{"compound": "NbOI₂-type TiOCl₂ monolayer", "system": "homogeneous switching at fixed cell", "method": "r²SCAN+rVV10", "remark": "not checked against measurements", "polarisation switching barrier [meV per 8-atom cell]": 109.50}
{"compound": "low-cristobalite SiO₂ (101) facet terminated by single silanols at 4.9/nm²", "system": "C atom (in C5H7CuO2; bonded to O and 2 C; one of 2 alike) of the adsorbed product of the step O-H* + Cu(acac)2 → O-Cu(acac)* + Hacac, coverage = 0.61/nm2", "method": "r²SCAN+rVV10", "remark": "the product may have lower forms", "d(C–O) [angstrom]": 1.28, "d_min(C–C) [angstrom]": 1.39, "largest bonded C–C distance [angstrom]": 1.50, "height along the surface normal, measured from the adsorbate-free slab's topmost heavy atom [angstrom]": 1.9}
{"compound": "hydroxylated α-phase Al₂O₃(0001) at 15.3 bridging OH per nm²", "system": "reaction OH* + N2H4 → NHNH2* + H2O (surface group's replacement), 1.37 nm² surface cell", "method": "HSE06-D3(BJ)//r²SCAN+rVV10", "calculated pre-reaction bandgap of the thin slab with surface states included [eV]": 5.65, "top of the slab's occupied states referenced to vacuum before the step [eV]": -6.33, "E_LUMO of the slab vs. vacuum (before the step) [eV]": -0.68, "calculated E_gap (thin slab, incl. surface states, TS) [eV]": 4.66}
{"compound": "gaseous WH2F2", "system": "name: difluorodihydridotungsten", "method": "binary-encounter-Bethe (BEB) theory on G0W0 levels//ωB97X-D3(BJ)", "remark": "not checked against measurements; a ground state's spin is unsure", "maximum total ionisation cross section by electron impact [Å²]": 8.34, "E(σ_max) for electron-impact ionization [eV]": 88}
{"compound": "amorphous In-Ga-Zn oxide (In:Ga:Zn = 1:3:2)", "system": "O atom (of a hydroxyl; neighbours Zn at 1.95 Å (which has 5 O), In at 2.10 Å (6 O); H at 0.983 Å; 0.98 Å from the defect) at interstitial H (charge +1; as a hydroxyl; nearest metals Zn at 2.3 Å, In at 2.6 Å, Ga at 2.8 Å, Zn at 2.9 Å and Ga at 2.9 Å), 1 eV broadening, energy scale calibrated to ZnO's measured peak", "method": "r²SCAN with a full core hole", "remark": "such values missed their lab check; a learned potential made the glass; includes a lasting rearrangement of the glass", "O K-edge absorption onset at a cross section of 0.25 Mb [eV]": 533.46, "O K-edge XAS centroid (528–548 eV) [eV]": 539.39, "X-ray energy at which the O K-edge absorption has its only peak [eV]": 538.8}
{"compound": "Si(111) with a monolayer of H (one on each outermost Si atom)", "system": "etch step (*Si)GeH2(OH) + H(g) → *Si• + GeH3(OH)(g) (H• breaking the last Ge-Si back bond, from the Ge side), 1.15 nm² supercell", "method": "HSE06-D3(BJ)//r²SCAN+rVV10", "remark": "this method missed its lab check on barriers; a lower path may exist; for an etchant aimed at that atom, though a free one may go elsewhere; semilocal DFT tends to lower or remove radicals' barriers", "E_act (adsorbed reactants → TS) [eV]": 0.16, "TS energy relative to isolated reactants [eV]": 0.14, "reverse barrier height measured from the adsorbed product state [eV]": 1.12, "maximum energy increase from any state to any later state along the reaction path, counting desorption [eV]": 0.34}
{"compound": "β-Si3N4(0001) with 6.0 NH2 and 6.0 NH per nm²", "system": "band of the N-H stretch of hydrogen-bonded NH2 bonded to Hf and Si (the lower in wavenumber of 2 such; one mode per cell) at the reacting site before the step N-HfCl2(NH2)* + NH3 → N-HfCl(NH2)2* + HCl (earlier: HfCl4 binds at N-H and loses Cl as HCl, then NH3 replaces the grafted group's Cl with NH2, releasing HCl), 1.5 nm² cell", "method": "r²SCAN+rVV10", "remark": "such values missed their lab check in r2SCAN+rVV10; rough for a hydrogen-bonded group", "anharmonicity-corrected wavenumber (Morse model) [cm-1]": 3005}
{"compound": "tetragonal SrTiO3", "space_group": "I4/mcm", "system": "Cr on Ti's site, charge +1, spin 1/2, about C1 symmetry, nucleus: O with 1 Cr at 1.78 Å, 1 Ti at 2.13 Å and 3 Sr at 2.70 to 2.80 Å, 1.78 Å from the atom with the most spin, mean of 2 alike", "method": "r²SCAN on HSE06 geometries", "remark": "some of the distortion may be the host's own; in a test radical the isotropic part was over 25% off the all-electron value", "¹⁷O A_iso [MHz]": -6.37, "¹⁷O anisotropic HFCC A_aniso (A∥ = A_iso + 2A_aniso) [MHz]": -12.8}
{"compound": "4H-SiC", "space_group": "P6₃mc", "system": "defect pair of substitutional Be on the Si site and substitutional Be on the Si site (Be_Si–Be_Si), lowest-energy structure taken separately for each charge", "method": "HSE", "remark": "the pair may not be bound; not checked against measurements", "thermodynamic transition level ε(-1/-2) relative to the valence band maximum at a hydrostatic volumetric strain of -1.5% [eV]": 0.869, "thermodynamic transition level ε(-1/-2) relative to the valence band maximum at a hydrostatic volumetric strain of +1.5% [eV]": 0.886, "Fermi level above EV at which the stable charge state changes between -1 and -2, with -2% biaxial strain in the (001) plane [eV]": 0.822, "Fermi level above EV at which the stable charge state changes between -1 and -2, with +2% biaxial strain in the (001) plane [eV]": 0.843, "(-1/-2) charge transition level above the VBM at -1% strain under uniaxial stress along [100], most favorable defect orientation [eV]": 0.767, "(-1/-2) charge transition level above the VBM at +1% strain under uniaxial stress along [100], most favorable defect orientation [eV]": 0.824}
{"compound": "clean wz-ZnO(101̄0) surface", "system": "surface Zn atom (bonded to 3 O, and to O of the adsorbate; level with the adsorbate-free surface's top heavy atom) beside reacted acetic acid (split into C2H3O2 (on Zn) and H (on O)), coverage = 0.75/nm2", "method": "r²SCAN on r²SCAN+rVV10 geometries", "remark": "other products may be lower", "ground-state partial charge on Zn from Bader analysis [e]": 1.31, "QTAIM charge of Zn in the presence of the core hole, including the hole's charge [e]": 1.91}
{"compound": "AlN", "system": "substitutional Ce on the Al site (Ce_Al), neutral charge state with 1 unpaired electron", "method": "r²SCAN + T-matrix", "remark": "not checked against measurements; leaves out scattering by the defect's spin or reorientation", "lowest resonant phonon-scattering frequency, sharp or broad, from the scattering phase shifts [THz]": 3.0}
{"compound": "In-Ga-Zn oxide (amorphous, 1:3:6 metal atomic ratio)", "system": "Zn atom (neighbours O at 1.93, 1.98 and 2.00 Å; H at 1.62 Å; nearest metal Zn at 2.72 Å; 1.62 Å from the defect) at an O vacancy holding one H (charge -1; as H on metal; the missing O was bonded to 1 Ga and 3 Zn; nearest metals Zn at 1.9 Å, Zn at 2.0 Å, Ga at 2.1 Å, Zn at 2.7 Å and Ga at 2.8 Å)", "method": "HSE06 ΔSCF on r²SCAN geometries", "remark": "not checked against measurements; a learned potential made the glass; metals trap two of the electrons, and in HSE06 such forms are almost never as stable as charge +1; without the cell's charged background, about 0.2 eV higher per unit of positive charge", "ΔEB(Zn 2p) with respect to the pristine-film Zn average [eV]": 0.11}
{"compound": "HfO₂", "space_group": "Pca2₁", "system": "defect pair of substitutional N on the O site and substitutional Zr on the Hf site (N_O–Zr_Hf), charge 0, spin 1/2, on the O site with 3 Hf at a mean 2.10 Å, about C1 symmetry, nucleus: O with 1 Zr at 2.04 Å and 2 Hf at 2.13 to 2.16 Å, 2.68 Å from the atom with the most spin", "method": "HSE", "remark": "the electron may be partly the host's own", "smallest-magnitude principal value of the ¹⁷O hyperfine tensor [MHz]": -6.38, "¹⁷O HFC principal value Aii (second largest in magnitude) [MHz]": -6.47, "¹⁷O A-tensor eigenvalue of largest magnitude [MHz]": -27.6, "core correction A1c to the ¹⁷O Fermi-contact hyperfine coupling [MHz]": 5.67}
{"compound": "SiMe3(NHSiMe3) adsorbed on hydroxylated hexagonal La2O3(0001), with 10.0 OH per nm²", "system": "associative (non-dissociative) adsorption at 0.83 nm⁻²", "method": "RPBE-D3//r²SCAN+rVV10", "remark": "not checked against measurements; one of several forms of this termination; the surface is metastable, as it has a lower form; a bond of the surface opens", "E_slab+ads − E_slab − E_ads,free [eV]": -1.13}
{"compound": "ScAl7N8", "space_group": "Cm", "system": "Ba on Al's site, an ordered alloy, on the 2a site with 4 N neighbours at a mean 1.91 Å, with the pure elements as reservoirs", "method": "HSE", "remark": "a lower state may be missing; not checked against measurements", "formation energy for EF in the middle of the band gap [eV]": 5.56, "equilibrium charge state for a mid-gap Fermi level [e]": -1, "E_form at the VBM (q = +3) [eV]": 5.40, "E_form at the VBM (q = +2) [eV]": 5.41, "E_form at the VBM (q = +1) [eV]": 5.94, "E_form at the VBM (q = 0) [eV]": 6.80}
{"compound": "the reactant complex of the gas-phase reaction MoH2Cp2 + Si(OCH3)(OSiH3)3 → MoH2(CH3O)Cp + Si(OSiH3)3(cyclo[CHCHCHCHCH])", "system": "singlet; second reactant: a molecular model of a methoxy group; surface modeled: silica", "method": "ωB97M-V//ωB97X-D3(BJ)", "remark": "not checked against measurements", "H_rel (298 K, separated reactants as zero) [kJ/mol]": -32.5}
{"compound": "wurtzite GaN", "space_group": "P63mc", "system": "Sc on Ga's site next to a vacancy of N, charge +2, spin 1/2, about Cs symmetry, nucleus: Ga with 4 N at 1.92 to 2.00 Å, 6.04 Å from the atom with the most spin, mean of 2 alike", "method": "PBEsol on HSE06 geometries", "⁶⁹Ga nuclear quadrupole coupling eQV_zz/h [MHz]": 17.4, "∫(ρ↑ − ρ↓) dV over the atom's Voronoi cell [electrons]": 0.004}
{"compound": "polar o-Hf₀.₅Zr₀.₅O₂ with 3.12% of the cations replaced by Sr and 1.56% of the O sites left vacant as compensation", "system": "(111) layer under equibiaxial strain of 0%, one Zr₁₆Hf₁₅SrO₆₃ special quasi-random cell, domain-wall-free switching with interchange of spacer and polar sublayers", "method": "GGA-PBEsol", "remark": "not checked against measurements", "polarization reversal barrier [meV per formula unit]": 55.6, "E_reversed − E_initial (dopants fixed in place) [meV per formula unit]": 20.1, "half of the polarisation reversal 2P_s along the c-axis [μC cm⁻²]": 49.7}
{"compound": "SiH2CH3 adsorbed on Si-terminated CoSi2(111) precovered with 6.3 CH2CHCH2 per nm²", "system": "1.12 nm² cell", "method": "r²SCAN+rVV10//rev-vdW-DF2", "remark": "the same calculation in rev-vdW-DF2 missed its lab check on clean surfaces; the surface itself rearranges; the layer rearranges into a higher form than its reference, and a lower one may exist; the search may have missed a lower arrangement of the layer", "formation energy referenced to gas-phase CH₄, SiH₄ and H₂ [eV]": 0.80, "shift in adsorption energy vs. the clean surface (positive if weaker) [eV]": 1.55}
{"compound": "dissociation of adsorbed CH₃CH₂I into adsorbed C₂H₅ and I on F-precovered Rh(111) (9.9 F atoms per nm²)", "system": "1.01 nm² surface supercell", "method": "harmonic transition-state theory on rev-vdW-DF2", "remark": "this method missed its lab check on clean surfaces' barriers", "log10 kf(200 °C) in s⁻¹": 9.0, "log10 kf(300 °C) in s⁻¹": 9.7, "log10 kf(400 °C) in s⁻¹": 10.2, "log10 of the site-normalized backward rate constant in s⁻¹ at unit coverages, 300 °C": 5.9}
{"compound": "amorphous In-Ga-Zn oxide (In:Ga:Zn = 3:2:1)", "system": "O atom (of a hydroxyl; neighbours Ga at 2.04 Å (which has 5 O), Zn at 2.19 Å (5 O), In at 2.21 Å (7 O); H at 0.974 Å; 0.97 Å from the defect) at interstitial H (charge +1; as a hydroxyl; nearest metals Zn at 2.3 Å, Ga at 2.4 Å, In at 2.6 Å, Ga at 3.0 Å and In at 3.0 Å)", "method": "r²SCAN", "remark": "such values missed their lab check; a learned potential made the glass", "C_Q(¹⁷O) [MHz]": -4.96, "EFG asymmetry parameter η": 0.44}
{"compound": "the reaction CH2C(C)CH2* → CH2CC* + CH2* on Al-terminated Ni2Al3(10-11)", "method": "rev-vdW-DF2", "remark": "not checked against measurements", "ΔrE for separately adsorbed species [eV]": 0.29}
{"compound": "W", "space_group": "Im3̄m", "system": "randomly distributed F_W substitutional defects, concentration of 3.0 per 100 host sites", "method": "LDA on PBEsol geometries", "remark": "many defects may have changed form on relaxing", "density of states at the Fermi level [states/(eV atom)]": 0.47}
{"compound": "gaseous SiH2(thf)", "system": "name: dihydrido(tetrahydrofuran)silicon", "method": "binary-encounter-Bethe (BEB) theory on G0W0 levels//ωB97X-D3(BJ)", "remark": "this method missed its lab check", "maximum total ionisation cross section by electron impact [Å²]": 17.3}